First-principles data

Sn (100)/Ag2SO4 (011)
functional: r2SCAN+rVV10
remark: this method failed a lab check: work of separation
work of separation per unit area: 0.91 J m⁻²

YbHg (100)/SiSe2 (010)
functional: r2SCAN+rVV10
remark: this method failed a lab check: work of separation
work of separation per unit area: 1.94 J m⁻²